Simulation summary

crystal & space group & system & method & volume [Å³/atom] \\
\hline
YV2Ga2 & I4/mmm & - & r2SCAN+SOC & 17.5 \\
LaRh2B2P & I4/mmm & - & PBEsol & 14.7 \\
HfTiNbGa & P4mm & - & HSE06 & 18.0 \\
Si2GeAl & Cm & - & LAK & 17.2 \\
B2CO & I-42d & pressure: 5 GPa & vdW-DF2 & 6.6 \\
full-Heusler VRu2Ga & - & - & PBEsol & 13.2 \\
SrSn2SbAs & C2/m & - & r²SCAN & 30.5 \\
Lu2SbTe & C2/m & - & HISS & 27.8 \\